| crystal | space group | system | method | remark | result |
|---|---|---|---|---|---|
| Pd2Si | P-62m, no. 189 | Fe2P-type phase, stretched in the [10-10] direction under uniaxial stress conditions | r²SCAN | past the first instability in r2SCAN | true axial stress σ_t under 50% tensile strain 15.2 GPa; true axial stress σ_t under 52.5% tensile strain 15.0 GPa; true axial stress σ_t under 55% tensile strain 14.8 GPa |
| non-crystalline In–Ga–Zn oxide with [In]:[Ga]:[Zn] = 5:1:3 | - | O atom (bonded to 4 In; 3.57 Å from the defect) at an O vacancy (charge 0; the missing O was bonded to 4 In; nearest metals In at 1.8 Å, In at 1.9 Å, In at 1.9 Å, In at 3.6 Å and In at 3.7 Å) | HSE06 on r²SCAN geometries | such values missed their lab check; a learned potential made the glass; the sign means little, as η is near 1 | ¹⁷O quadrupole coupling constant (C_Q) 3.70 MHz |
| gaseous TiCl3(NEtMe) | - | name: trichloro(ethylmethylamido)titanium | binary-encounter-Bethe (BEB) theory on G0W0 levels//ωB97X-D3(BJ) | not checked against measurements | total ionisation cross section σ_ion for 10 eV electrons 0.0326 Å²; total ionisation cross section σ_ion for 12 eV electrons 0.430 Å²; total ionisation cross section σ_ion for 15 eV electrons 3.32 Å²; total ionisation cross section σ_ion for 20 eV electrons 9.06 Å²; total ionisation cross section σ_ion for 30 eV electrons 17.0 Å²; total ionisation cross section σ_ion for 50 eV electrons 23.4 Å² |
| single magnesium adatom on the (111) surface of TiN with a full monolayer of oxygen where the next nitrogen layer would be | - | - | RPBE | the same calculation in r2SCAN+rVV10 missed its lab check on metal adatoms; an idealized termination | adsorption energy referenced to the isolated gas-phase atom (negative if bound) -2.040 eV |